DFT results

| formula | symmetry | case | functional | remark | result |
|---|---|---|---|---|---|
| cubic Ta3W5 | Im-3m | - | PET-MAD-S 1.6 (machine-learned potential) | - | formation energy -0.08 eV per atom |
| ScZn2Al | P4/mmm | - | LDA | - | density of states within about 0.2 eV of the Fermi level 0.594 states/eV per atom; mean Fermi velocity 5.448 10⁵ m/s |
| BaLaZn2Sb2 | P-3m1 | - | r2SCAN | - | formation energy -0.83 eV per atom |
| monoclinic CSiTa4 | P2/m | - | PBEsol | - | volume 15.7 Å³ per atom |
| tetragonal Ge5Sn3 | I-42m | - | LDA (VWN) | - | density of states within about 0.4 eV of the Fermi level 0.454 states/eV per atom |
| monoclinic Cu2NiO4Si | P2/m | uniaxial strain ∥ [001]: +1.6% | HSE06 | - | volume 10.1 Å³ per atom |
| trigonal As2LaLi3 | P-3m1 | - | PBEsol | - | lowest optical phonon at the zone centre (negative if imaginary) 110.4 cm⁻¹ |
| monoclinic AsCd4Cs2K2P3 | Cm | P = 0.5 GPa | r2SCAN | without LO-TO splitting | highest zone-center phonon frequency 300 cm⁻¹ |
| ilmenite-type ZnSiO3 | R-3 | at 5 GPa | r²SCAN+D3(BJ) | without LO-TO splitting | highest zone-center phonon frequency 820 cm⁻¹ |
| orthorhombic Pt3Ti5 | Cmmm | - | BEEF-vdW | - | volume 16.1 Å³ per atom |
| trigonal HgPb3S2Te2 | P3m1 | - | r2SCAN | - | calculated smallest direct gap 1.002 eV |
| RhAsTe | Pca21 | - | r2SCAN | - | volume 19.9 Å³ per atom |
| Li3BrICl | Cc | +1.5% biaxial strain in the (100) plane, other dimensions held | PBEsol | - | static dielectric constant 5.2 |
| rhombohedral AlAsGaN | R3m | fixed GaAlNP cell | PBEsol | - | density of states within about 0.2 eV of the Fermi level 0.148 states/eV per atom |
| A15 IrV3 | - | +3.6% biaxial strain in (111), no Poisson relaxation | WC | - | density of states within about 0.2 eV of the Fermi level 0.727 states/eV per atom |
| hexagonal B2Ti | - | +2.4% (10-10) biaxial strain | r2SCAN | - | density of states within about 0.2 eV of the Fermi level 0.138 states/eV per atom; energy relative to the unstrained cell 18.94 meV/atom; mean in-plane stress, positive in tension 14.14 GPa |